| Formula | Space group | Case | Theory | Remark | Result |
|---|---|---|---|---|---|
| Sc₂Zr₂BiAs | I4mm | neutral Zr-on-Bi antisite defect, relative to the pure elements, supercell of 30 atoms | PET-MAD-S 1.6 (machine-learned potential) | - | defect formation energy 3.24 eV |
| ZrTiPt2Si2 | R3m | neutral Si vacancy (10-fold site), 24-atom cell, from the pure elements | HSE06 | doubtful: it includes the strain energy of another functional's geometry | defect formation energy 4.22 eV |
| Hf₄PtS₁₀ | C2/m | two-dimensional structure, 2 ML | SCAN+rVV10 | - | electron affinity 5.04 eV |
| Rh₂Pt | I4/mmm | - | MACE-MPA-0 (machine-learned potential) | - | ΔE_f -0.02 eV per atom |
| SrTe2 | I4/mcm | (100) surface, 10.4 Å film | r2SCAN | - | calculated bandgap energy 1.32 eV |
| spinel HgCr₂Se₄ | - | neutral Se vacancy defect, relative to the pure elements, supercell of 28 atoms | r2SCAN | - | defect formation energy 1.94 eV |
| GaAlNAs | Cm | neutral Al-on-Ga antisite defect (next to 3 N), relative to the pure elements, supercell of 36 atoms | PBEsol | - | defect formation energy -1.17 eV |
| Zr3Co2Ag | P4/mmm | - | HSE06 | doubtful: the cells may be in different spin or electronic states, so their differences needn't come from the stated change | N(E) within ~0.4 eV of E_F 0.894 states/eV per atom |
| Ta₂W₂S₃Se₅ | P3m1 | neutral W vacancy defect (site 2 of 2), cell size N_atoms = 48 | HSE06 | - | N(E) within ~0.4 eV of E_F 0.376 states/eV per atom |
| Ce2In | P63/mmc | (11-20) surface, 10.7 Å film | PBEsol | - | net magnetization 0.51 μB per atom |
| UB12 | Fm-3m | (001) surface, 3.7 Å film | rVV10 | doubtful: it includes the strain energy of another functional's geometry | surface energy per unit area 3.98 J m⁻² |
| KLiMnCl₆ | P312 | neutral Cl self-interstitial, cell size N_atoms = 27 | PBEsol+DMFT | - | largest persistent d-electron local moment in the paramagnet 3.619 μB; max. instantaneous d moment 3.773 μB |
| MgC₂ | - | (110) thin film, around 14 angstroms thick, outermost carbon swapped out for germanium | PBEsol | - | electron affinity 4.03 eV |
| Mg3Sn2ZnO6 | Pm | neutral Sn vacancy (site 1 of 2), 24-atom cell, from the pure elements | r2SCAN+D3(BJ) | - | defect formation energy 1.72 eV |
| IrF3 | R-3c | (11-20) surface, 9.9 Å film | HISS+SOC | - | electron affinity 5.20 eV |
| SnGe₁₁ | Pmm2 | neutral Ge self-interstitial, cell size N_atoms = 24 | r2SCAN | - | largest atomic shift in the host crystal 0.220 Å |
| Sr2Pd4P3 | I-4m2 | (100) surface, 4.2 Å film | r2SCAN | - | N(E) within ~0.2 eV of E_F 0.476 states/eV per atom |
| ZrWCoSi₂ (100) | I4̄m2 | thickness t = 7.5 Å | HISS | - | net magnetization 0.18 μB per atom |
| Ta₃V₂CN₄ | P6̄m2 | - | r2SCAN+SOC | - | N(E) within ~0.4 eV of E_F 0.392 states/eV per atom |
| Ca₃N₂ (100) | C2/m | thickness t = 12.1 Å | HSE06 | - | ionization potential (IP) 2.89 eV |
| Co₄Al₁₃ | Pnnm | - | MACE-MPA-0 (machine-learned potential) | - | ΔE_f -0.40 eV per atom |
| Sc6NiZn5 | Cmmm | neutral Zn-on-Sc antisite (next to 1 Ni, 6 Sc and 7 Zn), 36-atom cell | r2SCAN | - | N(E) within ~0.4 eV of E_F 0.654 states/eV per atom |
| Zr₂V₃Pt | P6₃/mmc | neutral Pt-on-Zr antisite defect, relative to the pure elements, supercell of 36 atoms | HSE06 | doubtful: it includes the strain energy of another functional's geometry | defect formation energy -0.01 eV |
| ZrTi6N7 | I4/mmm | C substituting for N (site 1 of 4), 7.14% C | r2SCAN | - | length of lattice vector a 3.046 Å; c-axis lattice parameter 30.10 Å; average distance from the impurity site to the 6 nearest atoms 2.125 Å; atomic volume change ΔΩ/Ω_0 0.433 % |